Simulation summary

compound  symmetry  case  functional  remark  result  experimental value
L1₁-ordered PtCu  -  -  the Boltzmann equation for a metal (on r²SCAN's electron-phonon coupling, with PBEsol's spin-orbit correction)  -  electron λ_mfp (300 K, r2SCAN, any SOC correction applied) 23.3 nm; phonon-limited electrical resistivity at 300 K 4.33 micro-ohm cm; line resistivity at 8 nm linewidth and 300 K (square cross-section, r2SCAN with any spin-orbit coupling correction) 8.5 micro-ohm cm; Drude momentum relaxation time of electrons at 300 K in r2SCAN, with any spin-orbit coupling correction included 27.0 fs; resistivity anisotropy ρ_max/ρ_min (r2SCAN, with any spin-orbit correction) 1.88; ρph(300 K) along the best-conducting direction (r2SCAN, SOC-corrected where applicable) 3.65 micro-ohm cm  -
AlB2-type scandium diboride  P6/mmm  -  GGA-PBEsol  -  electron-phonon-coupling-weighted log-average phonon energy 54.5 meV; product λ⟨ω²⟩ of EPC constant and mean square phonon frequency 1128 meV²  -
Tb3GaTe2  C2/m  -  r2SCAN meta-GGA  -  bulk modulus B0 59 GPa  -
Na13Cd3  Amm2  (122) surface  r²SCAN+rVV10  -  specific surface energy 0.32 J/m²  -
Y3Zr2Sb3  P63/mcm  -  r2SCAN meta-GGA  -  total magnetic moment per atom 0.00 μ_B/atom  -
AgSn2Se3  P-3m1  -  r²SCAN+rVV10  -  mass per unit volume 6.70 g/cm^3; E_compound − E_competing phases 35 meV atom⁻¹; cohesive energy Ec 3.40 eV atom⁻¹; density of states at the Fermi energy 0.48 per eV per atom  -
NaCuSn2  Cmcm  -  r2SCAN meta-GGA  -  heat of formation -0.11 eV atom⁻¹  -
CoAs2O6  P-31m  temperature: 300  Boltzmann equation in the hybrid HSE06  without scattering by spins  mean phonon thermal conductivity at 300 K from Boltzmann transport with the HSE06 hybrid functional 19.22 W m⁻¹ K⁻¹; HSE06 Boltzmann-transport lattice thermal conductivity κl along the poorest-conducting direction at 300 K 10.69 W m⁻¹ K⁻¹; κL,max/κL,min at 300 K (HSE06, BTE) 2.20  -
LN-type zinc metatitanate  -  -  HSE06 hybrid DFT  -  heat of formation -2.50 eV atom⁻¹  ZnTiO3 (R-3): formation enthalpy -309.1 kcal/mol (298 K)
NaY(SeO3)2  Pna21  -  HSE06 hybrid DFT  -  calculated Eg^dir 5.67 eV  -
Mn5V4O12  C2/c  -  r²SCAN+U  the magnetic order is undecided  total magnetic moment per atom 0.00 μ_B/atom  -
Nb2NiSi2(3 1 0)  P4/mbm  spin-unpolarized  r2SCAN meta-GGA  -  specific surface energy 2.06 J/m²  -